crystal; system; method; remark; CQ(⁹¹Zr) [MHz]
monoclinic ZrO₂; Cl_O–Sr_Zr center, charge -2, spin 1/2, on the O site with 3 Zr at a mean 2.09 Å, about C1 symmetry, nucleus: Zr with 7 O at 2.06 to 2.30 Å, 3.09 Å from the atom with the most spin; r2SCAN on HSE06 geometries; not checked against measurements; 14.5